Calculated properties

We ran Boltzmann equation in r²SCAN on SnTaO3 in C2, monoclinic (remark: without scattering by electrons) and found that its ratio of the best direction's lattice thermal conductivity to the worst's at 300 K by the Boltzmann equation in r2SCAN is 1.82, its lattice thermal conductivity in its worst direction at 300 K by the Boltzmann equation in r2SCAN is 2.17 W/(m K) and its mean lattice thermal conductivity in r2SCAN at 300 K is 3.3 W/(m K).
We ran Boltzmann equation in r²SCAN+rVV10 on Sr3Se2S in Cc, monoclinic and found that its ratio of the best direction's lattice thermal conductivity to the worst's at 300 K by the Boltzmann equation in r2SCAN is 1.13, its lattice thermal conductivity in its worst direction at 300 K by the Boltzmann equation in r2SCAN is 2.24 W/(m K), its mean width of the phonons, as a share of their frequency, at 300 K by the Boltzmann equation in r2SCAN is 2.02 % and its mean lattice thermal conductivity in r2SCAN with dispersion forces at 300 K is 2.42 W/(m K).
When KCuTe in P63/mmc is calculated with Boltzmann equation in r²SCAN+rVV10, the ratio of the best direction's lattice thermal conductivity to the worst's at 300 K by the Boltzmann equation in r2SCAN is 3.10, the lattice thermal conductivity in its worst direction at 300 K by the Boltzmann equation in r2SCAN is 1.28 W/(m K), the mean width of the phonons, as a share of their frequency, in r2SCAN with dispersion forces at 300 K is 2.1 % and the mean lattice thermal conductivity at 300 K by the Boltzmann equation in r2SCAN is 3.08 W/(m K).
When Bi2MnScO6 in C2/c, monoclinic is calculated with Boltzmann equation in r²SCAN (remark: without scattering by spins), the ratio of the best direction's lattice thermal conductivity to the worst's at 300 K by the Boltzmann equation in r2SCAN is 1.35, the lattice thermal conductivity in its worst direction at 300 K by the Boltzmann equation in r2SCAN is 1.92 W/(m K) and the mean lattice thermal conductivity at 300 K by the Boltzmann equation in r2SCAN is 2.30 W/(m K).
When AgCuHgGeTe4 in I-4, tetragonal is calculated with Boltzmann equation in r²SCAN+rVV10 (remark: without scattering by electrons), the ratio of the best direction's lattice thermal conductivity to the worst's at 300 K by the Boltzmann equation in r2SCAN is 1.01, the lattice thermal conductivity in its worst direction at 300 K by the Boltzmann equation in r2SCAN is 1.28 W/(m K) and the mean lattice thermal conductivity at 300 K by the Boltzmann equation in r2SCAN is 1.29 W/(m K).
When Gd7Ni2Te2 in Imm2, orthorhombic is calculated with Boltzmann equation in r²SCAN (remark: without scattering by electrons or spins; metallic, and in good metals electrons carry most of the heat; the lattice part leaves out scattering by electrons, so may be too high), the ratio of the best direction's lattice thermal conductivity to the worst's at 300 K by the Boltzmann equation in r2SCAN is 1.47, the lattice thermal conductivity in its worst direction at 300 K by the Boltzmann equation in r2SCAN is 1.30 W/(m K) and the mean lattice thermal conductivity in r2SCAN at 300 K is 1.53 W/(m K).
When CuHgSe2 in I-42d is calculated with Boltzmann equation in r²SCAN (remark: without scattering by electrons; metallic, and in good metals electrons carry most of the heat; the lattice part leaves out scattering by electrons, so may be too high), the ratio of the best direction's lattice thermal conductivity to the worst's at 300 K by the Boltzmann equation in r2SCAN is 1.08, the lattice thermal conductivity in its worst direction at 300 K by the Boltzmann equation in r2SCAN is 1.49 W/(m K), the mean lattice thermal conductivity at 300 K by the Boltzmann equation in r2SCAN is 1.52 W/(m K) and the mean lattice thermal conductivity in r2SCAN at 300 K in grains of 20 nm is 0.539 W/(m K).
When Ba2La3NdCu2O10 in Amm2, orthorhombic is calculated with Boltzmann equation in r²SCAN+rVV10 (remark: without scattering by spins), the ratio of the best direction's lattice thermal conductivity to the worst's at 300 K by the Boltzmann equation in r2SCAN is 1.15, the lattice thermal conductivity in its worst direction at 300 K by the Boltzmann equation in r2SCAN is 3.27 W/(m K) and the mean lattice thermal conductivity at 300 K by the Boltzmann equation in r2SCAN is 3.48 W/(m K).
When Cd2Sn2Sb3P in C2 is calculated with Boltzmann equation in r²SCAN+rVV10 (remark: without scattering by electrons), the ratio of the best direction's lattice thermal conductivity to the worst's at 300 K by the Boltzmann equation in r2SCAN is 1.04, the lattice thermal conductivity in its worst direction at 300 K by the Boltzmann equation in r2SCAN is 4.29 W/(m K) and the mean lattice thermal conductivity at 300 K by the Boltzmann equation in r2SCAN is 4.38 W/(m K).
When Mg2CdS3 in Cc is calculated with Boltzmann equation in r²SCAN+rVV10, the ratio of the best direction's lattice thermal conductivity to the worst's at 300 K by the Boltzmann equation in r2SCAN is 1.24, the lattice thermal conductivity in its worst direction at 300 K by the Boltzmann equation in r2SCAN is 6.67 W/(m K), the mean width of the phonons, as a share of their frequency, at 300 K by the Boltzmann equation in r2SCAN is 1.20 % and the mean lattice thermal conductivity in r2SCAN with dispersion forces at 300 K is 7.46 W/(m K).
We ran Boltzmann equation in r²SCAN on YIr2O6 in P-31m, trigonal (remark: without scattering by spins) and found that its ratio of the best direction's lattice thermal conductivity to the worst's at 300 K by the Boltzmann equation in r2SCAN is 1.59, its lattice thermal conductivity in its worst direction at 300 K by the Boltzmann equation in r2SCAN is 7.09 W/(m K) and its mean lattice thermal conductivity in r2SCAN at 300 K is 9.9 W/(m K).
We ran Boltzmann equation in r²SCAN+rVV10 on Ba2VBr6 in P2_1/c, monoclinic (remark: without scattering by spins) and found that its ratio of the best direction's lattice thermal conductivity to the worst's at 300 K by the Boltzmann equation in r2SCAN is 1.44, its lattice thermal conductivity in its worst direction at 300 K by the Boltzmann equation in r2SCAN is 0.66 W/(m K) and its mean lattice thermal conductivity in r2SCAN with dispersion forces at 300 K is 0.801 W/(m K).
We ran Boltzmann equation in r²SCAN on Sc2IrO6 in P4_2/mnm, tetragonal (remark: without scattering by spins) and found that its ratio of the best direction's lattice thermal conductivity to the worst's at 300 K by the Boltzmann equation in r2SCAN is 1.06, its lattice thermal conductivity in its worst direction at 300 K by the Boltzmann equation in r2SCAN is 13.27 W/(m K) and its mean lattice thermal conductivity in r2SCAN at 300 K is 13.6 W/(m K).
We ran Boltzmann equation in r²SCAN on Cu3AsSe2S2 in C2, monoclinic (remark: without scattering by electrons) and found that its ratio of the best direction's lattice thermal conductivity to the worst's at 300 K by the Boltzmann equation in r2SCAN is 1.09, its lattice thermal conductivity in its worst direction at 300 K by the Boltzmann equation in r2SCAN is 3.47 W/(m K) and its mean lattice thermal conductivity at 300 K by the Boltzmann equation in r2SCAN is 3.61 W/(m K).
We ran Boltzmann equation in r²SCAN+rVV10 on MgMnTe2 in P-4m2, tetragonal (remark: without scattering by spins) and found that its ratio of the best direction's lattice thermal conductivity to the worst's at 300 K by the Boltzmann equation in r2SCAN is 1.05, its lattice thermal conductivity in its worst direction at 300 K by the Boltzmann equation in r2SCAN is 10.12 W/(m K) and its mean lattice thermal conductivity in r2SCAN with dispersion forces at 300 K is 10.27 W/(m K).
We ran Boltzmann equation in r²SCAN on LiGd2RuO6 in P2_1/c, monoclinic (remark: without scattering by spins) and found that its ratio of the best direction's lattice thermal conductivity to the worst's at 300 K by the Boltzmann equation in r2SCAN is 1.11, its lattice thermal conductivity in its worst direction at 300 K by the Boltzmann equation in r2SCAN is 3.36 W/(m K) and its mean lattice thermal conductivity in r2SCAN at 300 K is 3.51 W/(m K).